First-principles data

## OH/H-terminated Si(100)-(2×1) (one of each per dimer, all OH on the same side of the dimer row), reaction O-H* + Ti(NMe2)4 → O-Ti(NMe2)3* + HNMe2 (first ligand exchange), 1.18 nm² supercell
r2SCAN+rVV10 results
H-N distance at the transition state (a bond that the reaction forms): 1.52 Å
Ti-O distance at the transition state (a bond that the reaction forms): 2.22 Å
O-H distance at the transition state (a bond that the reaction breaks): 1.06 Å
Ti-N distance at the transition state (a bond that the reaction breaks): 2.12 Å

## pristine Ta(110) surface, reaction Co(C5H5)(CO)* → Co(C5H5)* + CO* (further dissociation; following CoCp(CO)2 → Co(C5H5)(CO)* + CO*; the grafted Co is bonded to four Ta of the surface), 1.23 nm² surface cell
r2SCAN+rVV10 results
remark: a structure isn't fully relaxed; the saddle may be that of another motion
zero-point correction to the activation barrier: -0.02 eV

## H-covered In0.5Ga0.5P(001)-2×2, band of the P-H stretch of PH bonded to Ga, In and P (one mode per cell) at the reacting site before the step Zn(CH3)2(g) + H* → ZnCH3* + CH4(g) (at a surface P atom; with one H on each dimer), 1.3 nm² cell
rev-vdW-DF2 results
mean length of the stretching bonds: 1.427 Å

## α-cristobalite SiO2(101) surface with 4.9 single silanol groups/nm², reaction O-SnMe3* + H2O → O-SnMe2(OH)* + CH4 (co-reactant's ligand exchange; following O-H* + SnMe4 → O-SnMe3* + CH4; the grafted Sn is bonded to one O of the surface), 1.63 nm² supercell
transition-state theory on rev-vdW-DF2//r2SCAN+rVV10 results
remark: r2SCAN+rVV10 missed its lab check on barriers
log10 of the rate of crossing the barrier in s⁻¹ (from the gas at 1 Torr, per free site, 100 °C): -8.3
log10 of the rate of crossing the barrier in s⁻¹ (from the gas at 1 Torr, per free site, 200 °C): -6.1
log10 of the rate of crossing the barrier in s⁻¹ (from the gas at 1 Torr, per free site, 300 °C): -4.7
log10 of the rate of crossing the barrier in s⁻¹ (from the gas at 1 Torr, per free site, 400 °C): -3.6
log10 of the rate constant of crossing the barrier in s⁻¹ (from the adsorbed state, 100 °C): -5.6
log10 of the rate constant of crossing the barrier in s⁻¹ (from the adsorbed state, 200 °C): -1.6

## amorphous HfOF2, reaction Hf* + 4 F* + 3 HCOOH(g) → Hf vacancy + HfF(HCOO)3(g) + 3 HF(g) at a top Hf atom (originally bonded to 6 F), 1.39 nm² surface cell
RPBE//r2SCAN+rVV10 results
remark: r2SCAN+rVV10 missed its lab check on which materials etch; one site of one small amorphous model
overall reaction energy per atom removed: 1.95 eV

## the gas-phase abstraction Sc(acac)3 + H → Sc(CH3C(O)CHC(CH2)O)(acac)2 + H2, acac: acetylacetonate
PBE0-D3(BJ)//ωB97X-D3(BJ) results
remark: the same calculation in ωB97M-V missed its lab check on activation energies
activation enthalpy at 298 K (from separated reactants, doublet path): 14.5 kJ/mol

## amorphous oxide with a metal composition of In:Ga:Zn = 3:2:1, Zn atom (bonded to 4 O; to 5 O without the defect; 3.97 Å from the defect) at interstitial H (charge -1; as H on metal; nearest metals Zn at 1.7 Å, In at 1.8 Å, In at 2.6 Å, In at 3.3 Å and Ga at 3.7 Å)
HSE06 on r2SCAN geometries results
remark: such values missed their lab check; a learned potential made the glass; usually not the lowest form at this charge
quadrupole coupling C_Q of ⁶⁷Zn: 47.0 MHz

## perovskite BaTiO3 with 1 Ti replaced by Mg and 2 Ba by La in a supercell of 8 formula units, lowest-energy configuration found, zero stress, space group Cm, pseudocubic axes with a ≤ b ≤ c
PBEsol results
remark: not checked against measurements; functionals disagree on whether it's polar; the cell is polar, so this may be a frozen ferroelectric's response; includes local shifts around the defects
ionic polarization from formal charges: 20.0 μC/cm²

## PtSi (Pnma, No. 62), Cl in an interstitial position (Cl_i), after kicking one platinum atom out of its site
RPBE results
remark: not checked against measurements; the crystal distorts easily, so it may depend on the cell; may depend on the cell's size
formation energy relative to that of Cl's most stable site (extreme Pt-rich limit, where a native defect costs no energy): 2.49 eV
formation energy relative to that of Cl's most stable site (extreme Si-rich limit, where a native defect costs no energy): 2.18 eV
formation energy relative to that of Cl's most stable site (chemical potentials midway between their two extremes): 2.20 eV

## extra Sb atom in amorphous phosphosilicate with eight Si per P, Fermi energy at midgap
DD-PBE0 on r2SCAN geometries results
remark: not checked against measurements; the glass is a bond-switching model
most stable charge state: 1 e

## amorphous In-Ga-Zn oxide (In:Ga:Zn = 1:1:2), O atom (bonded to 1 In, 1 Ga and 2 Zn; 3.06 Å from the defect) at an O vacancy (charge 0; the missing O was bonded to 2 In, 1 Ga and 1 Zn; nearest metals Ga at 1.6 Å, In at 1.9 Å, Zn at 2.3 Å, In at 2.7 Å and Ga at 3.0 Å)
r²SCAN results
remark: such values missed their lab check; a learned potential made the glass; includes a lasting rearrangement of the glass
quadrupole coupling C_Q of ¹⁷O: 3.14 MHz
field-gradient asymmetry η: 0.46

## a Ge dangling bond (backed by three Ge) near the interface of HfO2 on Ge(001), 0.7 Å into the Ge from interface 2, the lower (001) face of Ge against HfO2, total charge +1, reaction: Ge-H → bare Ge + H in a nearby bond
r2SCAN + harmonic transition-state theory results
remark: one path at one site in one model; an end point may not be fully relaxed; a carrier stays in the bands, so the reacting atoms have another charge; only H's modes are counted; no tunnelling; not checked against measurements
kinetic isotope effect on the forward rate, hydrogen over deuterium (at 125 °C): 1.8
kinetic isotope effect on the forward rate, hydrogen over deuterium (at 400 °C): 1.6

## Al8As7Sb (F-43m, No. 216), Na in an interstitial position (Na_i), ordered alloy
DD-RSH-CAM results
distance from the Na atom to its nearest neighbour, Al (charge +1): 2.67 Å

## CHf (Fm-3m, No. 225), Nb diffusing by the vacancy mechanism, Hf-site substitutional–vacancy pair, vacancy also on the Hf site
PBEsol on r2SCAN geometries results
remark: not checked against measurements
solute-vacancy binding energy (positive if they attract): 0.23 eV

## reaction Ni(CH3NC(CH3)NCH2)(Me-amd)* → Ni(Me-amd)* + CH3NC(CH3)NCH2* on Al-terminated NiAl(100), Me-amd: N,N'-dimethylacetamidinate
RPBE//rev-vdW-DF2 results
remark: an earlier saddle may be higher
activation barrier from the adsorbed reactant: 1.21 eV

## bare Re(0001), ordered monolayer of the amine C10H6F17N (R-NH2 → RNH2*, R = 1H,1H,2H,2H-perfluorodecyl), 3.05 molecules per nm², 1 per cell
rev-vdW-DF2 results
remark: this kind of calculation missed its lab check; such tilts were far too large
tilt of the tails from the surface normal: 43 degrees

## sapphire (Al2O3), F–H defect pair (F_O–H_i), spin state with total moment 1 μB for defect charge -1 and 0 μB for defect charge -2, metastable form of the defect at charge -1
r²SCAN results
remark: one charge is never the lowest (negative U); it has rearranged away from the named sites; such energies were too low in their lab check
vertical photoionization energy (electron release from charge -2): 2.84 eV
vertical emission energy if radiative (hole capture at charge -2): 4.31 eV

## near-interface Ga_Hf in an a-HfO2/a-InGa3Zn2O8 stack, layer: amorphous HfO2, distance from interface 2: 1.5 Å, bonded atoms: 6 O
r²SCAN results
remark: one site in one model; a metastable level in HSE06; includes a wider rearrangement of the stack; involves a charge at which the stack's own anions bond to each other; the same calculation in HSE06 missed its lab check
transition level above valence band of amorphous InGa3Zn2O8 (+1/0): 0.31 eV

## h-BN (P63/mmc), Mg on B's site next to N on B's site, at the measured lattice, charge +2, spin 1/2, about C1 symmetry, nucleus: N with 3 B at 1.43 to 1.45 Å, 2.4 Å from the atom with the most spin
r2SCAN on HSE06 geometries results
remark: in a test radical the isotropic part was over 25% off the all-electron value
isotropic ¹⁴N hyperfine coupling a: 8.05 MHz
axial ¹⁴N hyperfine coupling b (A∥ = a + 2b): 2.85 MHz

## bond-breaking step O3* → O2* + O* on oxygen-precovered iridium (111), 9.7 O nm⁻², surface cell area 1.03 nm²
rev-vdW-DF2 results
remark: this method missed its lab check on clean surfaces' barriers; the layer rearranges into a higher form than its reference, and a lower one may exist; the search may have missed a lower arrangement of the layer; the barrier may be too low, as DFT didn't follow the whole path; any barrier to entering the layer is left out
energy of the transition state relative to the gas-phase reactant: -1.57 eV

## a-GaZnO (Ga:Zn = 1:5), H atom (neighbours Ga at 1.62 Å (which has 3 O), Zn at 1.90 Å (3 O); nearest O at 2.78 and 2.78 Å) at an O vacancy holding one H (charge -1; as H on metal; the missing O was bonded to 2 Ga and 1 Zn; nearest metals Ga at 1.6 Å, Zn at 2.0 Å, Ga at 2.9 Å, Zn at 3.0 Å and Zn at 3.3 Å)
HSE06 on r2SCAN geometries results
remark: such values missed their lab check, which had only other elements; a learned potential made the glass; metals trap two of the electrons, and in HSE06 such forms are almost never as stable as charge +1
quadrupole coupling C_Q of ²H: 0.064 MHz
field-gradient asymmetry η: 0.30

## AsB (F-43m, No. 216), stretched along [111] with all other stress components relaxed to a constant 4 GPa hydrostatic pressure, stress and strain in excess of their hydrostatic values
PBEsol results
remark: not checked against measurements
ideal tensile strength (first peak of the true stress): 33.9 GPa
engineering tensile strain at the peak stress: 16.6 %

## gas-phase dissociative ionization e⁻ + NbCl4(NEtMe) → NbCl3(NEtMe) + Cl⁺ + 2 e⁻
r2SCAN-D4//ωB97X-D3(BJ) results
remark: not checked against measurements
thermochemical threshold energy at 0 K: 16.26 eV

## HCOOH* → CHOH* + O* on Mo(321) already carrying 9.0 × 10¹⁴ CO/cm², surface cell area 1.11 nm²
rev-vdW-DF2 results
remark: not checked against measurements; the surface itself rearranges; the layer rearranges into a higher form than its reference, and a lower one may exist; the layer has a lower arrangement that the search missed; the search may have missed a lower arrangement of the layer
reaction energy (each species adsorbed separately): -0.80 eV

## the aqueous oxidation of the Ge-Ge bond of GeH3-GeH3 (a cluster model of germanium) by H2O2 with F⁻, 3 further explicit waters, etchant at 1 mol/L, its parts already together, one-step oxidation
ωB97M-V/C-PCM//B3LYP-D4 results
remark: this method missed its lab check
Gibbs energy of the reactant complex relative to the separated reactants (25 °C): 36.2 kJ/mol
Gibbs energy of the transition state relative to the separated reactants (2 Ge-O bonds form, Ge-Ge breaks, O-O breaks and H transfer, 25 °C): 158.6 kJ/mol
Gibbs energy of the product complex relative to the separated reactants (25 °C): -312.6 kJ/mol

## a-HfO2 functionalized with OH at 6.7 groups/nm², Hf atom (in C6H17HfN2O; bonded to O and 2 N, and to 3 O of the surface) of the adsorbed product of the step O-Hf(NEtMe)3* + H2O → O-Hf(NEtMe)2(OH)* + HNEtMe (earlier: Hf(NEtMe)4 binds at O-H and loses NEtMe as HNEtMe), 0.84 nm⁻² coverage
PBEsol ΔSCF on r2SCAN+rVV10 geometries results
remark: its lab check passed, but had no case like this; one small patch, and a learned potential made the glass; the product may have lower forms; less sure for a transition metal in a compound
core-level Hf 4f7/2 binding-energy shift (relative to the substrate's own line): -0.61 eV

## Ag substituted on the Co sublattice at the Si-terminated CoSi2(111) ‖ Ta-terminated WC-type TaN(0001) coincidence interface, solute coverage 1 atom per 0.86 nm², 7:12 coincidence cell, 10.9° rotation, TaN strained -2.2% and -2.2%
r²SCAN results
remark: this method missed its lab check; an idealized interface, with no sites tried inside the TaN; the conductor would break within itself first
Rice-Wang change in the work of separation per solute atom (negative if embrittling) (solute on the CoSi2 fracture surface): -0.90 eV
change in the work of separation per area (solute on the CoSi2 fracture surface): -0.17 J/m²

## diamond (space group Fd-3m) doped with 0.781 at.% substitutional germanium on carbon sites (1.4×10²¹ atoms/cm³), neutral dopants in a periodic supercell, undoped r2SCAN lattice parameters, without SOC
LAK on r2SCAN geometries results
remark: not checked against measurements
band velocity relative to the undoped band's (corrected for the array's band folding, conduction band, at the level that one electron per dopant would reach): 1
spectral weight kept by the unfolded band (conduction band, at the level that one electron per dopant would reach): 93 %
share of the band on Ge (conduction band, at the level that one electron per dopant would reach): 1.2 %
share of the band on the replaced atom before doping (conduction band, at the level that one electron per dopant would reach): 0.8 %

## orthorhombic antipolar HfO2 (space group No. 61, Pbca) containing europium on 6.25% of its cation sites and charge-balancing oxygen vacancies on 1.56% of its O sites, zero stress, one Hf30Eu2O63 special quasirandom structure (SQS)
PBEsol results
remark: not checked against measurements
shortest edge of the pseudocubic cell: 5.029 Å
middle edge of the pseudocubic cell: 5.074 Å
longest edge of the pseudocubic cell: 5.237 Å

## pristine (10-10) face of AlN, ordered monolayer of the thiol C2H6S (R-SH → RS* + H*, R = ethyl, H* on a surface anion), grafting density 2.59 molecules/nm², 2 per simulation cell
rev-vdW-DF2 results
remark: this kind of calculation missed its lab check; such changes were mostly too negative
change in work function on coating (the step in the vacuum level, with no band bending): -0.79 eV

## a-InZnO (In:Zn = 2:1), O atom (bonded to 3 In; 2.82 Å from the defect) at an O vacancy holding two H (charge +2; as one H on metal and a hydroxyl; the missing O was bonded to 2 In and 2 Zn; nearest metals Zn at 2.2 Å, In at 2.2 Å, Zn at 2.3 Å, In at 2.6 Å and In at 2.9 Å)
LAK on r2SCAN geometries results
remark: such values missed their lab check; a learned potential made the glass; includes a lasting rearrangement of the glass
quadrupole coupling C_Q of ¹⁷O: 5.08 MHz

## monoclinic O2Zr, Nb–Sc defect pair (Nb_Zr–Sc_Zr), ground-state configuration in each charge state
HSE06 results
remark: the supercell may bias an open shell's anisotropy; not checked against measurements
change in formation energy at a hydrostatic volume change of -1.5% (charge -1, Fermi level at the valence band top): -29 meV
change in formation energy at a hydrostatic volume change of +1.5% (charge -1, Fermi level at the valence band top): 50 meV
change in formation energy at -2% biaxial strain in the (001) plane (charge -1, Fermi level at the valence band top): 6 meV
change in formation energy at +2% biaxial strain in the (001) plane (charge -1, Fermi level at the valence band top): 29 meV
change in formation energy at -1% strain under uniaxial stress along [100] (charge -1, Fermi level at the valence band top): 23 meV
change in formation energy at +1% strain under uniaxial stress along [100] (charge -1, Fermi level at the valence band top): -20 meV